A (010) film of Y2Ni2Sn (about 11 Å thick, with Pt for the outermost Ni) was studied in HSE06, where its density of states within about 0.2 eV of the Fermi level equals 0.447 states/eV per atom.
WPt2 (Cmcm) was studied in WC, where its density of states within about 0.2 eV of the Fermi level equals 0.434 states/eV per atom.
Within HSE06, neutral interstitial B (B<sub>i</sub>) in tetragonal TaZrSi (No. 129) (24 atoms per supercell) is found to have a density of states within about 0.4 eV of the Fermi level of 0.333 states/eV per atom.
Within vdW-DF2, a neutral Hf vacancy defect (Vac<sub>Hf</sub>) (site 1 of 2) in trigonal TiZrHf<sub>4</sub>N<sub>6</sub> (No. 143) (36 atoms per supercell) is found to have a density of states within about 0.4 eV of the Fermi level of 0.296 states/eV per atom.
a cubic InCu<sub>2</sub>Mg(110) slab (No. 225) (4.4-Å-thick slab) was studied in HSE06 (remark: doubtful: it includes the strain energy of another functional's geometry), where its surface energy equals 0.86 J/m².
akimotoite (MgSiO3) (R-3) was studied in HISS, where its computed widest gap near the Fermi level equals 9.490 eV and its computed gap between filled and empty levels equals 9.490 eV. In the lab, MgSiO3 (enstatite, Pbca) shows a band gap of 8.8 eV (300 K, normal-incidence specular reflectance).
Within r²SCAN, the (110) surface of Ba2SrMg (P4/mmm) (12.2 Å film) is found to have a computed band gap of 0.00 eV.
an orthorhombic SnSTe(110) slab (No. 74) (8.3-Å-thick slab) was studied in r²SCAN (remark: doubtful: this method may have relaxed the cell to another structure than the given one), where its electron affinity equals 5.05 eV.